TM predicts that AsIn₃P₂ (Imm2, no. 44) (remark: doubtful: it includes the strain energy of another functional's geometry) has a formation energy from the elements of -0.2 eV per atom.

r2SCAN meta-GGA gives SrCuGa intermetallic (P4/nmm, no. 129) a formation energy from the elements of -0.3 eV per atom.

r2SCAN+SOC gives Sc3S2 (R-3m) a formation energy from the elements of -1.7 eV per atom.

DFT-LDA gives the potassium phosphide K₃P (P6/mmm, no. 191) a formation energy from the elements of -0.2 eV per atom.

RPA@r2SCAN predicts that BrMgO (C2/m, no. 12) has a formation energy from the elements of -1.8 eV per atom.

DFT (PBEsol) gives the magnesium gold antimonide MgAuSb (F4̄3m, no. 216) a formation energy from the elements of -0.4 eV per atom.

r2SCAN+SOC gives the platinum bismuth telluride PtBiTe (Pmn2₁, no. 31) a formation energy from the elements of -0.3 eV per atom.

DFT-LDA gives AgSTeTl (I2₁2₁2₁, no. 24) (remark: doubtful: it includes the strain energy of another functional's geometry) a formation energy from the elements of -0.1 eV per atom.

MACE-MPA-0 (machine-learned potential) gives SnVS4 (R3m) (remark: doubtful: it includes the strain energy of another functional's geometry) a formation energy from the elements of -0.4 eV per atom.

PET-OMAD-S+D3(BJ) (machine-learned potential) gives BaGaH5 (F-43m) a formation energy from the elements of -0.3 eV per atom.

r2SCAN meta-GGA predicts that AlBGa₃P₅ (R3m, no. 160) has a formation energy from the elements of -0.4 eV per atom.

HSE06 hybrid DFT gives the tin selenide SnSe (P6₃mc, no. 186) (remark: doubtful: it includes the strain energy of another functional's geometry) a formation energy from the elements of -0.4 eV per atom. Experimentally, SnSe (Pnma) has a formation enthalpy of -21.7 kcal/mol (298 K, hot-zone calorimetry).

DFT (PBEsol) gives the mercury magnesium selenide HgMg₃Se₄ (P4̄3m, no. 215) a formation energy from the elements of -1.0 eV per atom.

r2SCAN meta-GGA predicts that CsSeO4 (P-1) has a formation energy from the elements of -1.0 eV per atom.

MACE-MPA-0 (machine-learned potential) gives Zr3NbAg2 (P4/mmm) a formation energy from the elements of 0.0 eV per atom.

r2SCAN+SOC gives Sn3Ge2 (Imm2) a formation energy from the elements of 0.1 eV per atom.